Computed values

According to DFT (r2SCAN), monoclinic GdBiO4 in C2/c, #15 has a calculated least direct gap of 1.29 eV and a calculated band gap with spin-orbit coupling of 1.22 eV.
At the r2SCAN with HSE06 band edges level, substitutional indium on the tin site in Heusler Ru2TiSn (in the growth that favours it most) (remark: Its formation energy is below zero at every Fermi level, so either the crystal takes up this defect in bulk, or a competing phase that would limit it isn't listed) shows a formation energy with Fermi level at valence band top (charge 0) of -0.39 eV and a formation energy with Fermi level at valence band top (charge -1) of -0.39 eV.
At the DFT (r2SCAN) level, the orthorhombic GeB3(010) surface in Imma, #74 (outermost layer a half-occupied layer of Ge, subsurface Ge, from the bulk band edges) shows an electron affinity of 3.61 eV.
At the r2SCAN+U level, tetragonal MgV2O4 in I4_1/a, #88 shows an energy above hull of 0.0 meV/atom and a density of 4.22 g/cm³. Experimentally, MgV2O4 (spinel, Fd-3m) has a density of 4.246 g/cm³ (X-ray density).
At the hybrid DFT (HSE06) level, a gallium–tantalum defect pair (Ga_Zr–Ta_Zr) in baddeleyite (ZrO2) shows a metastable transition level above valence band (-1/-2) of 5.20 eV and a metastable transition level below conduction band (-1/-2) of 0.01 eV.
According to hybrid DFT (HSE06), a magnesium–sulfur defect pair (Mg_B–S_N) in cubic BN has a binding energy (positive if they attract) (Fermi level at the valence band's top) of -0.29 eV, a binding energy (positive if they attract) (Fermi level at mid-gap) of 0.11 eV, a binding energy (positive if they attract) (Fermi level at the conduction band's bottom) of 0.11 eV and a binding energy (positive if they attract) (between neutral defects) of 5.28 eV.
At the r2SCAN with HSE06 band edges level, substitutional tin on the gallium site in orthorhombic KGaH4 in Pnma, #62 (remark: further charges may be stable) shows a zero phonon line (hole capture at charge -1) of 3.95 eV, a relaxation energy (hole capture at charge -1) of 1.11 eV, a mean phonon energy (hole capture at charge -1) of 84 meV, a classical barrier to nonradiative capture (hole capture at charge -1) of 1.83 eV, an emission peak if radiative (hole capture at charge -1) of 2.84 eV and an emission width at 300 K (hole capture at charge -1) of 0.75 eV.
At the DFT (r2SCAN) level, the (010) surface of Sr5Mo2N7 in P-1 (ending in Sr over N and N) shows a surface energy of 0.91 J/m2.
At the hybrid DFT (HSE06) level, the orthorhombic NiMoO4(110) surface in Cmcm, #63 (outermost layer O, subsurface Mo and 3 O, from the bulk band edges) shows an electron affinity of 5.85 eV.
At the DFT (r2SCAN) level, the monoclinic Sr3IrO6(10-1) surface in P2_1/c, #14 (outermost layer O, subsurface O and O) shows a calculated gap at face of 0.78 eV.
According to DFT (r2SCAN), the trigonal ordered Sc4.5Al1.5N(10-11) surface in P-3m1, #164 (outermost layer Sc6N2, subsurface Sc3Al3) has a work function of 3.45 eV.
According to r2SCAN+rVV10 with HSE06 band edges, substitutional vanadium on the tungsten site in hexagonal WMoTe2Se2 in P-6m2, #187 has a transition level above valence band (0/-1) of 0.07 eV and a transition level below conduction band (0/-1) of 0.98 eV.
At the DD-RSH-CAM level, an oxygen-site vacancy in tetragonal ThOSe in P4/nmm, #129 (remark: further charges may be stable) shows a transition level above valence band (+2/+1) of 0.90 eV, a transition level below conduction band (+2/+1) of 0.88 eV, a transition level above valence band (+1/0) of 1.50 eV and a transition level below conduction band (+1/0) of 0.28 eV.
According to hybrid DFT (HSE06), Cl on O's site in CdZn4O5 in I-4m2 (site 4f at 0 0.5 0.06) has a transition level above valence band (+1/0) of 1.86 eV and a transition level below conduction band (+1/0) of 0.02 eV.
According to hybrid DFT (HSE06), the triclinic AgCoPO4(001) surface in P-1, #2 (outermost layer O, subsurface P, from the bulk band edges) has an ionization potential of 7.31 eV.
According to hybrid DFT (HSE06), C on N's site next to a vacancy of N in beta-Si3N4 in P63/m has a binding energy (positive if they attract) (C_N(+1) + v_N(+1) → C_N–v_N(+2)) of 0.25 eV, a binding energy (positive if they attract) (C_N(-1) + v_N(+1) → C_N–v_N(0)) of 1.23 eV, a binding energy (positive if they attract) (C_N(-1) + v_N(0) → C_N–v_N(-1)) of 0.56 eV, a binding energy (positive if they attract) (C_N(-1) + v_N(-1) → C_N–v_N(-2)) of -0.20 eV and a binding energy (positive if they attract) (C_N(-1) + v_N(-2) → C_N–v_N(-3)) of -0.77 eV.